Calculated properties

With DFT-r2SCAN, we obtain for BaMn2Cr2F12 (space group R3m) (remark: the magnetic order is undecided) a net spin moment of 0.9 μ_B/atom.
Calculations on cubic At1 Li1 (space group #225) with r2SCAN+rVV10 yield a net spin moment of 0.0 μ_B/atom.
With r2SCAN+U, we obtain for trigonal Al6 Ni2 O11 (space group #147) a net spin moment of 0.0 μ_B/atom.
With DFT-r2SCAN, we obtain for monoclinic Hf3 P4 Pd4 (space group #6) a net spin moment of 0.0 μ_B/atom.
With DFT-r2SCAN, we obtain for rhombohedral Co6 Si1 Ta6 (space group #166) a net spin moment of 0.0 μ_B/atom.
Calculations on Ga3N2 (space group I-4m2) with DFT-r2SCAN yield a net spin moment of 0.0 μ_B/atom.
With DFT-r2SCAN, we obtain for rhombohedral Ba1 Mo1 O3 (space group #166) a net spin moment of 0.0 μ_B/atom.
Calculations on TlCa3N3 (space group P4/mmm) with DFT-r2SCAN yield a net spin moment of 0.0 μ_B/atom.
With DFT-r2SCAN, we obtain for B3 ZnO a net spin moment of 0.0 μ_B/atom. Experiment gives ZnO (P63mc) a saturation moment per atom of 0.0045 μB (298 K, defect-induced, 480 nm sputtered oxygen-tuned film; thicker films diamagnetic, SQUID magnetometry).
Calculations on orthorhombic Al1 N6 Ta3 (space group #62) with DFT-r2SCAN yield a net spin moment of 0.0 μ_B/atom.
With DFT-r2SCAN, we obtain for tetragonal Sc4 Si1 (space group #87) a net spin moment of 0.0 μ_B/atom.
Calculations on V2HF3 (space group Amm2) with DFT-r2SCAN yield a net spin moment of 0.0 μ_B/atom.
Calculations on tetragonal O3 Sr5 (space group #129) with DFT-r2SCAN yield a net spin moment of 0.0 μ_B/atom.
Calculations on orthorhombic Nb1 Ni2 O5 (space group #60) with DFT-HSE06 (remark: the magnetic order is undecided) yield a net spin moment of 0.0 μ_B/atom.
With DFT-HSE06, we obtain for orthorhombic Cu1 Hf1 Mo1 S4 (space group #74) (remark: the magnetic order is undecided) a net spin moment of 0.0 μ_B/atom.
With DFT-r2SCAN, we obtain for cubic Na7 Nb1 O6 (space group #198) a net spin moment of 0.0 μ_B/atom.